First-principles data

At the DFT (r2SCAN) level, a Sc substitutional on Zr (Sc_Zr) in Zr2RhPt3Si4 (zirconium rhodium platinum silicide) [P-4m2] (site fraction 1/8) shows a ΔE_sub of -0.26 eV.

At the HSE06+D3(BJ) level, a Sb substitutional on S (Sb_S) (site 6 of 8) in Mo2VReS8 (molybdenum vanadium rhenium sulfide) [Cm] (site fraction 1/16) shows a ΔE_sub of 0.42 eV.

According to hybrid DFT (HSE06), Sn substituting for Mg in MgAl2O4 spinel [Fd-3m] (1 in 8) (remark: doubtful: two programs disagree under PBEsol) has a ΔE_sub of 6.70 eV.

At the PET-OMat-S (machine-learned potential) level, Al substituting for Ti (3-fold site) in Ti8C5 [R-3m] (1 in 16) shows a ΔE_sub of 0.84 eV.

According to hybrid DFT (HSE06), a Sn substitutional on Y (Sn_Y) in yttrium orthoaluminate [Pnma] (site fraction 1/8) has a ΔE_sub of 7.69 eV.

At the SG4 level, a Ge substitutional on Bi (Ge_Bi) in SrZnBiF (strontium zinc bismuth fluoride) [P4/nmm] (site fraction 1/8) shows a ΔE_sub of -0.16 eV.

At the r²SCAN+rVV10 level, a Fe substitutional on In (Fe_In) in L12 Pt3In [Pm-3m] (site fraction 1/8) shows a ΔE_sub of 0.71 eV.

According to hybrid DFT (HSE06), a Bi substitutional on Nb (Bi_Nb) (site 5 of 5) in Nb5CrCN5 [Pm] (site fraction 1/10) (remark: not the ground state; doubtful: it includes the strain energy of another functional's geometry) has a ΔE_sub of 6.81 eV.